DFT results

formula  system  functional  remark  result
the reaction Ir(CH2CHCH2)(CO)3* + O* → Ir(CH2CHCH)(CO)3* + OH* on Ir(111)  -  harmonic transition-state theory on optB88-vdW//rev-vdW-DF2  the same calculation in rev-vdW-DF2 missed its lab check on barriers  base-10 logarithm of the per-site reverse rate constant in s⁻¹ at 300 °C and unit coverages 2.7
InAs (F-43m) with Se on 3.12% of the As sites (5.6×10²⁰ cm⁻³)  periodic array of neutral dopants, at the undoped r2SCAN+rVV10 lattice, no spin-orbit coupling  HSE06 on r²SCAN geometries  this method missed its lab check  rigid-band blue shift of the absorption edge of the undoped host at the same electron density 1.467 eV; optical mass m_opt of the unperturbed host bands filled to the same electron concentration 0.230 m₀; unscreened plasmon energy of the undoped host at matched electron density in the rigid-band approximation (RBA) 1.83 eV